An As substitutional on N (site 2 of 3) in Y2C3N6 [C2/m] (16.7% As) was studied in HSE06, where its calculated largest E_g near the Fermi energy equals 2.111 eV and its calculated occupied-unoccupied gap equals 2.111 eV.

A neutral Zn-on-Pd antisite in MgLaPd2Zn [I-4m2] (25-atom cell, from the pure elements) was studied in rev-vdW-DF2 (remark: doubtful: it includes the strain energy of another functional's geometry), where its defect formation energy equals 0.96 eV.

A Hg substitutional on B in BN [F-43m] (1 in 27) was studied in r²SCAN, where its total spin moment m_s of the cell equals 0.999 Bohr magnetons and its largest on-site spin moment equals 0.163 Bohr magnetons.

Within r²SCAN, the (010) surface plane of orthorhombic TlO4Cl (8.6 Å film) is found to have a surface energy per unit area of 0.16 J/m2.

Within r²SCAN+rVV10, double perovskite LiLa2MoO6 is found to have a largest on-site spin moment of 0.543 Bohr magnetons.

The (010) surface plane of MgCoGa2 [P2_1/c] (10.7 Å film) was studied in HISS, where its calculated E_g equals 0.00 eV.

Within GGA-PBEsol, the (100) surface plane of Pd3Ni [I4/mmm] (5.7 Å film) is found to have a magnetic moment per atom of 0.47 μB per atom.

Within GGA-PBEsol, In2VO5 [Cmcm] is found to have a density of states within about 0.4 eV of the Fermi energy of 0.349 states/eV per atom, an electron spin polarization in an energy window around E_F of 96.54 % and a largest on-site spin moment of 0.785 Bohr magnetons.